When the elementary step Mo(C<sub>6</sub>H<sub>6</sub>)* + * → Mo* + C<sub>6</sub>H<sub>6</sub>* on Mo(110) is calculated with rev-vdW-DF2, the TS Mo···C distance (bond cleavage) is 3.29 Å, the TS imaginary mode frequency with a frozen slab (absolute value) is 59 cm⁻¹, the q<sub>Bader</sub>(ads) at the TS is -1.02 e and the ZPE(TS) − ZPE(reactant state) is 0.02 eV.